Computed values

Q: What does DFT-HSE06 give for ordered Sr0.5Ca1.5Pb [I-42d, no. 122]?
A: The calculated Eg (direct) is 1.05 eV.

Q: What does DFT-r2SCAN give for YbYAlO4 (ytterbium yttrium aluminum oxide) [I4mm, no. 107]?
A: The V/N is 11.2 Å3/atom.

In experiments on UO2F2 (R-3m), the density is 6.37 g/cm³ (computed from X-ray data).
Q: What does r2SCAN+D4 give for UO2F2 [R-3m, no. 166]?
A: The calculated density is 6.47 g/cc and the energy relative to the most stable decomposition products is -103 meV atom⁻¹.

Task: estimate the DFT-HSE06 result for Li2MoN2 (lithium molybdenum nitride) [P-3m1, no. 164].
Answer: net spin moment 0.07 μB per atom

Q: What does DFT-r2SCAN give for CdUF6 (cadmium uranium fluoride) [P-6, no. 174]?
A: The formation energy per atom is -3.43 eV atom⁻¹.

Task: estimate the DFT-r2SCAN result for SrCaCdPb [F-43m].
Answer: calculated density 5.95 g/cc, cohesive energy 2.52 eV atom⁻¹ and DOS at EF 0.12 per eV per atom

Q: What does DFT-HSE06 give for K3CuC4 (potassium copper carbide) [Ibam, no. 72]?
A: The calculated Eg is 4.02 eV.

Task: estimate the r2SCAN+rVV10 result for orthorhombic perovskite KCaCl3.
Answer: net spin moment 0.00 μB per atom

Task: estimate the r2SCAN0 result for TlMgScF6 (thallium magnesium scandium fluoride) [F-43m, no. 216].
Answer: calculated Eg (direct) 7.48 eV, calculated density 4.89 g/cc and energy relative to the most stable decomposition products 37 meV atom⁻¹

Task: estimate the DFT-r2SCAN result for Cs2Li2SnO4 (cesium lithium tin oxide) [P-1, no. 2].
Answer: calculated Eg 3.39 eV

Task: estimate the DFT-r2SCAN result for BeCN2 [I-4m2, no. 119].
Answer: calculated density 2.15 g/cc, energy relative to the most stable decomposition products 57 meV atom⁻¹ and cohesive energy 5.79 eV atom⁻¹

Q: What does PBEsol+DMFT at 600 K give for Ba2FeN3 (barium iron nitride) [Cmce, no. 64] (double counting: following, kelvin: 600)?
A: The minimum of the magnetic-ion character at the VBM and at the CBM (DMFT, 0 if gapless or if the gap is set by a wide band) is 0.0 % and the site-averaged persistent magnetic moment μ_Fe in DMFT is 1.6 μB.